Computed values

| formula | space group | method | result |
|---|---|---|---|
| Fr2LiHoBr6 | Fm-3m | r2SCAN+rVV10 | NN Li–Br separation 2.74 Å; NN Ho–Br separation 2.76 Å; NN Fr–Br separation 3.89 Å |
| Tl2PaF7 | C2/c | r2SCAN shifted to the HSE06 gap | n∞ 1.80; ε∞ 3.23; n at 589 nm 1.83; long-wavelength Δn 0.047; birefringence (λ = 589 nm) 0.052; Vd 31 |
| ZrTaSi | Pnma | DFT (r2SCAN) | real relative permittivity (n² − k²) at 633 nm 3.7; dielectric loss factor ε″ at 633 nm wavelength 20 |
| Ca6AsP2Br3 | C2/m | r2SCAN+rVV10 | hull distance 4 meV/atom; atomization energy per atom 4.13 eV/atom; density ρ 3.16 g/cm³ |